Rb2SbCl6 [Fm-3m], (111) surface, 17.5 Å film / DFT-PBEsol / WF 5.23 eV
Al2Cu [P2/m], In substituting for Al (next to 8 Al and 4 Cu), 1 in 24 / DFT-PBEsol / density of states within about 0.4 eV of the Fermi energy 0.316 states/eV per atom
Cu3Al2(001) slab [C2/m, No. 12], 8.5 Å thick / DFT-PBEsol / average distance from each atom to its closest neighbor 2.462 angstrom / film thickness measured between the outermost atomic centers 7.101 angstrom / min. internuclear distance 2.433 angstrom
cesium hexafluorostannate (Cs2SnF6) [P-3m1, No. 164], (11-20) surface plane, 12.6 Å thick / HSE06@PBE / calculated band gap Eg 7.54 eV
aluminum arsenide (AlAs), (110) surface plane, 4.0 Å thick / DFT-HSE06 / calculated min. direct gap 2.892 eV; vs experiment: bulk AlAs (F-43m): smallest direct gap 3.0 eV (approximate)
anatase-type zirconia(001) slab, 10.7 Å thick / optB88-vdW / surface formation energy 1.35 J/m^2; vs experiment: ZrO2 (amorphous): mean surface energy 0.7 J/m² (surface enthalpy, derived from experimental data)
alpha-LiAlO2 [R-3m], neutral H interstitial, 28-atom cell / DFT-PBEsol / calculated largest Eg near the Fermi energy 2.921 eV / calculated E_gap (HOMO-LUMO) 1.553 eV
Zr2InN [P63/mmc, No. 194], Mo replacing Zr (Mo_Zr), site fraction 1/16 / DFT-r2SCAN / substitution energy 2.45 eV
GaAlO3 [Cc], (010) surface, 11.2 Å film / HSE06@PBE / IP 8.46 eV
Sc4InN5 [Immm], (010) surface, 9.1 Å film / DFT-PBE / IP 3.90 eV
Ta3NbC4 [Cmmm, No. 65], neutral Ta vacancy (V_Ta) (site 1 of 2), periodic cell with 32 atoms / optB88-vdW / density of states within about 0.4 eV of the Fermi energy 0.309 states/eV per atom
WReSe4 [Cm, No. 8] / optB88-vdW (remark: doubtful: it includes the strain energy of another functional's geometry) / E_form -0.30 eV atom⁻¹